First-principles data

Task: estimate the rev-vdW-DF2 result for CH2C(O)CHC(CH)O on CO-precovered Rh(111) (6.0 CO/nm²) (1.01 nm² of surface per periodic cell).
Answer: shortest C–Rh bond length between adsorbate and surface 2.04 Å, shortest O–Rh bond length between adsorbate and surface 2.05 Å, longest intra-adsorbate C-C bond length 1.51 Å and r_max(C–O), adsorbate-internal bonds 1.31 Å